Simulation summary

r2SCAN meta-GGA predicts that the vacancy-P pair (V$_\text{Si}$–P$_\text{Ge}$) in zinc-blende Si$_{0.5}$Ge$_{0.5}$ (chemically ordered alloy, defect charge -1, point group C_3v) (remark: the ground state's spin is unsure; another spin is lower in r2SCAN) has an average P–Si bond length (3 bonds of the defect P, 64-site supercell, single k-point) of 2.305 Å and a net spin magnetic moment of 2 μ_B.
HSE06 at r2SCAN's lattice predicts that P on C's site next to Ti on Si's site in 4H-SiC (space group P63mc) (4H polytype, charge +1, C3v symmetry) has an average distance between the defect P atom and 3 neighboring Si atoms of 2.161 Å.